## Si0.5Ge0.5(100) with all dimers as OH–Si–Ge–H, alternating in orientation along the row, surface Si atom (bonded to Si and Ge, and to 2 O of the adsorbate; 2.5 Å below the adsorbate-free surface's top heavy atom) beside reacted O3 (split into 3 × O (on Si)), surface coverage 0.82 nm⁻²
r2SCAN+rVV10 results
remark: one random arrangement of the alloy; other products may be lower
d(Si–Si): 2.32 Å
Si-Ge bond distance: 2.33 Å
shortest Si–O bond length to the adsorbate: 1.61 Å
longest Si–O bond length to the adsorbate: 1.64 Å